First-principles data

GaTa₂C MAX phase (space group P6₃/mmc) by HSE06 → lowest zone-center optical phonon frequency (negative if imaginary) 64.03 1/cm
InAsO₃ (space group R3m) by SCAN → E_form -1.56 eV/atom
ZnAg₄ (space group Immm) by PBEsol → E_form -0.02 eV/atom
LaKSe₂ (space group R-3m) by HISS → calculated energy gap 3.34 eV
KGeP (space group P6₃mc) by PBEsol on HSE06 bands + SOC → orientation-averaged electron mobility at room temperature 172.1 cm² V⁻¹ s⁻¹, basal-plane electron mobility at room temperature 217.1 cm² V⁻¹ s⁻¹, electron mobility parallel to c at room temperature 81.94 cm² V⁻¹ s⁻¹, p-type carrier mobility at room temperature (orientational average) 81.97 cm² V⁻¹ s⁻¹, μh in the basal plane at room temperature 23.73 cm² V⁻¹ s⁻¹, c-axis hole mobility at room temperature 198.4 cm² V⁻¹ s⁻¹
Al₄Cu₂PtIr (space group Cmm2) by PBEsol → mean density of states in a window of roughly ±0.2 eV centred on EF 0.272 states/eV per atom
Pd7Pb (space group I4/mmm) by HSE06 (remark: without LO-TO splitting) → top zone-centre optical mode 201 1/cm
YAgSe2 (space group C2/m) by LDA → volume per atom 24.2 Å³ per atom
K₂CsI₃ (space group P-3m1) by PBEsol → bulk modulus B 11 GPa
MoTiN₂ (space group Pmmn) by WC (remark: doubtful: it includes the strain energy of another functional's geometry) → E_form -1.45 eV/atom
GaV₆Ti (space group Amm2), in the unit cell of TiNb₆Ga by HSE06 → mean density of states in a window of roughly ±0.2 eV centred on EF 0.922 states/eV per atom
Ga₂In₄P₅As (space group P3m1) by PBEsol → GH 34.80 GPa, Hill-averaged Young's modulus 89.19 GPa, stiffness matrix element C11 118.2 GPa, stiffness matrix element C12 44.25 GPa, stiffness matrix element C13 38.11 GPa, stiffness matrix element C33 134.8 GPa